DFT results

formula, system, method, remark, result
w-Al0.75Sc0.25N:La with La at 16.7% of cation sites, "(0001) film, -3% biaxial strain, one Al28Sc12La8N48 SQS, lowest-barrier unconstrained switching path found, 48 f.u.", r²SCAN, not checked against measurements; the path passes a structure below both polar states; the saddle is unconfirmed, energy barrier for polarization reversal 13.8 meV per formula unit
amorphous In-Ga-Zn oxide (In:Ga:Zn = 4:2:3), "O atom (bonded to 4 In; 3.10 Å from the defect) at interstitial H (charge -1; as a hydroxyl; nearest metals Zn at 2.3 Å, Zn at 2.5 Å, Zn at 2.7 Å, In at 2.7 Å and In at 2.8 Å)", LAK on r²SCAN geometries, "such values missed their lab check; a learned potential made the glass; it may ionize in a larger cell; metals trap two of the electrons, and in HSE06 such forms are almost never as stable as charge +1", NQCC C_Q for ¹⁷O -2.13 MHz